{"compound": "monoclinic MgCu₅(110) surface", "space_group": "C2/m, #12", "system": "10.0 Å film", "method": "WC", "workfunction [eV]": 4.36}
{"compound": "orthorhombic Ti₂AgAl₃(010) surface", "space_group": "Cmmm, #65", "system": "12.4 Å film", "method": "r2SCAN+SOC", "γ_surf [J/m^2]": 1.98}
{"compound": "tetragonal Mg₂TiIr₅B₂", "space_group": "P4/mbm, #127", "system": "titanium-site zirconium (Zr_Ti), 1 in 4", "method": "PBEsol", "remark": "doubtful", "N(E) within ~0.4 eV of E_F [states/eV per atom]": 0.234}
{"compound": "Ce2PtRh5B2", "space_group": "I4/mmm", "method": "SevenNet-0 (machine-learned potential)", "formation energy per atom [eV/atom]": -0.79}
{"compound": "monoclinic NbNiTe₅", "space_group": "P2₁/m, #11", "system": "nickel-site zinc (Zn_Ni), 1 in 4", "method": "r2SCAN+rVV10", "substitutional energy [eV]": 0.64}
{"compound": "hexagonal VGe₂(112̄0) surface", "space_group": "P6₂22, #180", "system": "4.0 Å film", "method": "MACE-MPA-0 (machine-learned potential)", "γ_surf [J/m^2]": 1.14}
{"compound": "tetragonal BaPt₂Cd₄", "space_group": "P4₂/mnm, #136", "method": "PBEsol", "N(E) within ~0.4 eV of E_F [states/eV per atom]": 0.345}
{"compound": "triclinic ZnVO₃(001) surface", "space_group": "P1̄, #2", "system": "15.0 Å film", "method": "MS1", "remark": "doubtful: it includes the strain energy of another functional's geometry", "γ_surf [J/m^2]": 0.51}